First-principles data

r2SCAN gives SmPO$_{4}$ (P6$_{2}$22, no. 180) a largest eigenvalue of κ$_{lat}$ (r2SCAN, phonon BTE, T = 300 K) of 5.95 W/mK, a phonon mean free path at which the normalized cumulative κ$_{L}$ reaches 0.5 (BTE with r2SCAN, T = 300 K) of 27.2 nm, a directionally averaged lattice thermal conductivity κ$_{l}$ at 300 K for a monoisotopic composition (Peierls–Boltzmann equation, r2SCAN) of 4.25 W/mK and a four-phonon scattering fraction for heat-carrying modes at 300 K from the Boltzmann transport equation with r2SCAN of 7 %. r2SCAN predicts that rubidium zinc chloride (RbZn$_{2}$Cl$_{5}$) (P31m, no. 157) has a calculated band gap of 4.36 eV. HSE06 gives ordered Rb0.5Li1.5O (#12) a calculated lowest direct bandgap of 4.76 eV. HSE06 gives CsBaF3 (R3c) a calculated lowest direct bandgap of 7.64 eV. r²SCAN+rVV10 gives Sn2O3 (Pmn21) a mass density of 6.33 g/cm³, an E$_{hull}$ (compound itself excluded from the hull) of 56 meV/atom and a cohesive energy per atom of 4.80 eV per atom. r2SCAN gives potassium selenide (K$_{2}$Se$_{3}$) (Cmc2$_{1}$, no. 36) a mass density of 3.39 g/cm³, an E$_{hull}$ (compound itself excluded from the hull) of -30 meV/atom and a cohesive energy per atom of 2.82 eV per atom. In the lab, it shows a density of 3.31 g/cm³ (directly measured, not X-ray density). r²SCAN+rVV10, for the best-conducting or the mean polarisation predicts that InTe (Fm-3m) has a photon energy at which the imaginary part of the interband dielectric function reaches 1 (highest-conductivity polarization or polarization average) of 1.74 eV and a lowest plasmon energy for the most conductive or the average polarisation of 1.64 eV. r2SCAN predicts that the Zr-Mo-Tc compound ZrMo$_{4}$Tc$_{4}$ (I4/mmm, no. 139) has a volume per atom of 15.6 Å³/atom. phonons alone in PBEsol, at 300 K predicts that the Sr-In compound SrIn$_{2}$ (P6$_{3}$/mmc, no. 194) has a 300 K mean free path of conduction electrons of 22.6 nm. r2SCAN gives cesium copper indium sulfide (CsCuIn$_{2}$S$_{4}$) (I$\bar{4}$m2, no. 119) a calculated lowest direct bandgap of 0.75 eV. r²SCAN, from the Fermi surface predicts that scandium nickel silicide (ScNi$_{2}$Si$_{2}$) (I4/mmm, no. 139) has an average unscreened plasma frequency of 5.06 eV. r²SCAN, from the optical spectrum gives LuNiGa2 (Cmcm) an ω$_{p}$,intra of 4.24 eV. r²SCAN+rVV10 predicts that thorium tin iodide (ThSnI$_{6}$) (P$\bar{3}$1c, no. 163) has a volume per atom of 43.4 Å³/atom. r²SCAN+rVV10 predicts that CaZr(BO$_{3}$)$_{2}$ (R$\bar{3}$, no. 148) has a net magnetic moment μ of 0.00 μB/atom. PBEsol predicts that the Lu-Ni-Zn-In compound LuNiZnIn$_{4}$ (P4/mmm, no. 123) has a formation energy of -0.29 eV per atom. r2SCAN predicts that CsNbB$_{2}$O$_{6}$ (Cm, no. 8) has a mass density of 3.83 g/cm³, an E$_{hull}$ (compound itself excluded from the hull) of -11 meV/atom and a cohesive energy per atom of 6.37 eV per atom.